Compound  Symmetry  Method  Lowest q = 0 optical phonon frequency ν_opt (minus sign if imaginary) [cm-1]
hexagonal GeIrTi  P-62m  HSE06  -73.19
triclinic C6H4ClNO2  P1  PET-OMat-S+D3(BJ) (machine-learned potential)  60.67
rhombohedral AlPdSr2  R3m  HSE06  64.30
triclinic CaCdCu4Mg4  P-1  PET-OMat-S (machine-learned potential)  51.44
tetragonal InRu4Zr5  P4/mmm  PBEsol  49.51
orthorhombic CoNi2PtSi4  Pmm2  PET-OMat-S (machine-learned potential)  96.29
trigonal NbNi2TiZn2  P-3m1  SevenNet-l3i5 (machine-learned potential)  79.80
trigonal CsMg2Sb2Tl  P-3m1  PBEsol  44.36
tetragonal MoNb5Ru4  P4/mmm  SevenNet-l3i5 (machine-learned potential)  -46.04
BaMg2Si2O7  C2/c  rigid-ion Morse (force field)  57.24
Sr2CaBr6  C2/m  PET-OMat-S+D3(BJ) (machine-learned potential)  32.35
monoclinic Al2GaIn3PSb5  Cm  PET-MAD-S 1.6 (machine-learned potential)  37.34